BaTi2O5 in C2; r²SCAN; crystal density: 5.09 g/cm³; decomposition energy ΔEd (compound minus competing phases): 5 meV/atom; atomization energy per atom: 6.59 eV/atom [expt.: density = 5.2 g/cm³ (monoclinic, single crystal)]
orthorhombic La₃BiO₆ in Pbca, #61, spin-paired calculation; r²SCAN; crystal density: 6.59 g/cm³; atomization energy per atom: 6.17 eV/atom
orthorhombic TaNbV in Fmm2, #42; r²SCAN; crystal density: 10.72 g/cm³; decomposition energy ΔEd (compound minus competing phases): 107 meV/atom; atomization energy per atom: 6.32 eV/atom; density of states at the Fermi level: 1.02 per eV per atom
trigonal ScCu₃Al₂ in P3̄m1, #164; r²SCAN; crystal density: 5.56 g/cm³; decomposition energy ΔEd (compound minus competing phases): 80 meV/atom; atomization energy per atom: 4.14 eV/atom; density of states at the Fermi level: 0.38 per eV per atom
tetragonal Zr₅Ge₄ in P4₁2₁2, #92; r²SCAN; crystal density: 7.13 g/cm³; decomposition energy ΔEd (compound minus competing phases): -36 meV/atom; atomization energy per atom: 5.81 eV/atom; density of states at the Fermi level: 0.57 per eV per atom
orthorhombic HfPtZn in Cmcm, #63; r²SCAN; crystal density: 14.27 g/cm³; decomposition energy ΔEd (compound minus competing phases): -51 meV/atom; atomization energy per atom: 5.41 eV/atom; density of states at the Fermi level: 0.39 per eV per atom
tetragonal UGaGe₂ in P4/mmm, #123; r²SCAN; crystal density: 9.89 g/cm³; decomposition energy ΔEd (compound minus competing phases): -13 meV/atom; atomization energy per atom: 4.39 eV/atom; density of states at the Fermi level: 0.64 per eV per atom
delta-molybdenum mononitride in P6₃mc, #186; r²SCAN; crystal density: 9.09 g/cm³; atomization energy per atom: 5.72 eV/atom; density of states at the Fermi level: 0.34 per eV per atom [expt.: MoN (phase not stated): density = 9180 kg/m³]
NaCu7P16 in P1; r²SCAN; crystal density: 4.04 g/cm³; decomposition energy ΔEd (compound minus competing phases): 41 meV/atom; atomization energy per atom: 3.61 eV/atom
tetragonal AgZn₂GaSe₄ in I4̄2m, #121; r²SCAN; crystal density: 5.45 g/cm³; decomposition energy ΔEd (compound minus competing phases): 9 meV/atom; atomization energy per atom: 3.03 eV/atom
orthorhombic NdNi₄Si in Cmmm, #65; r²SCAN; crystal density: 8.16 g/cm³; decomposition energy ΔEd (compound minus competing phases): -37 meV/atom; density of states at the Fermi level: 0.64 per eV per atom
Magnéli phase tetravanadium heptoxide; r²SCAN; crystal density: 4.76 g/cm³; decomposition energy ΔEd (compound minus competing phases): -4 meV/atom; atomization energy per atom: 6.18 eV/atom; density of states at the Fermi level: 0.34 per eV per atom [expt.: cohesive energy = 6.0567 eV per atom (triclinic, 0 K)]